According to WC, TaWNb2Co6Al6 (space group #107) (remark: doubtful: it includes the strain energy of another functional's geometry) has an energy of mixing from TaNbCo3Al3 and WNbCo3Al3 in the P4mm structure of -0.723 meV/atom.